Simulation summary

Task: estimate the SevenNet-l3i5 (machine-learned potential) result for MoCo₃Ni₄ [I4/mmm, no. 139].
Answer: C44 124.5 GPa, ν_VRH 0.333, polycrystalline longitudinal sound velocity 6.312 km s⁻¹, transverse elastic wave velocity in the polycrystal 3.161 km s⁻¹ and θD from elastic constants 470.1 K